Calculations on an O atom (neighbours Ga at 1.84 Å (which has 4 O), Ga at 1.86 Å (4 O), Zn at 2.22 Å (5 O)) in a-InGaZnO4 at a low density of 5.53 g/cm³ (quenched, defect-free, sample ID 1, 1 eV broadening applied, energy calibrant: measured ZnO peak) with LAK with a full core hole on r2SCAN geometries (remark: not checked against measurements; a learned potential made the glass) yield an O K-edge XANES peak height (absolute cross section, peak 1 of 3) of 1.23 Mb, an oxygen K-edge photoabsorption cross section at peak 2 of 3 of 0.58 Mb and an O K-edge XANES peak cross-section (peak 3 of 3) of 0.36 Mb.
Calculations on an O atom (neighbours In at 2.11 Å (which has 5 O), In at 2.15 Å (5 O), In at 2.27 Å (6 O), In at 2.36 Å (6 O)) in amorphous-phase In2O3 (quenched, defect-free, sample ID 1, 1 eV broadening applied, energy calibrant: measured ZnO peak) with r2SCAN with a full core hole (remark: not checked against measurements; a learned potential made the glass) yield an O K-edge XANES peak height (absolute cross section, peak 1 of 3) of 1.00 Mb, an oxygen K-edge photoabsorption cross section at peak 2 of 3 of 0.86 Mb and an O K-edge XANES peak cross-section (peak 3 of 3) of 0.41 Mb.